Simulation summary

C5H13N3O3 (P-1) was studied in HSE06+D3(BJ) (remark: doubtful), where its hole effective mass mh* harmonically averaged over directions equals 9.221 mₑ.
Within rVV10, C6H4Br2O2Se (Pc) (remark: doubtful) is found to have a hole effective mass mh* harmonically averaged over directions of 4.397 mₑ.
Cu4CdSi2S7 (C2) was studied in evGW@r2SCAN, where its theoretical direct gap Eg,dir equals 2.213 eV.
HgPbSe2 (P-4m2) was studied in r2SCAN, where its E_form equals -0.32 eV per atom.
ordered Sr2Ir2GaSi0.5Ge0.5 (I4mm) (-1.2% strain applied along the [100] axis) was studied in PET-OMAD-S (machine-learned potential), where its mean atomic volume equals 22.6 Å³/atom.
Ge5Se3Sn2Te4 (Cm) was studied in SevenNet-l3i5 (machine-learned potential), where its E_form equals -0.19 eV per atom.
Within r2SCAN, Cu3P2Sc (P-3m1) (lattice parameters set to YCu3P2 values) is found to have a mean NN distance of 2.453 Å and a ⟨d⟩ from the Sc site to its 14 NNs of 3.003 Å.
Within PBEsol, Co2Pu (Fd-3m) (remark: doubtful) is found to have a N(E) within ~0.2 eV of EF of 2.336 states/eV per atom, a spin polarization near the Fermi level of 73.03 %, a GH of 47.18 GPa, a VRH-averaged elastic modulus E of 126.4 GPa, a stiffness matrix element C11 of 178.6 GPa and a stiffness matrix element C12 of 107.9 GPa.
C2HfV2 (Immm) was studied in HSE06, where its E_form equals -0.80 eV per atom.
Within r2SCAN, AuRh3 (Pm-3m) (remark: without LO-TO splitting) is found to have a highest phonon wavenumber at q = 0 (without LO–TO splitting) of 207 cm^-1.
Zr2Nb2Ge3 (C2/m) was studied in HSE06, where its theoretical band gap equals 0.00 eV.
ordered Ga0.875Al0.125Te0.375Se0.625 (P3m1) (at 4 gigapascals) was studied in HSE06+D3, where its mean atomic volume equals 24.2 Å³/atom.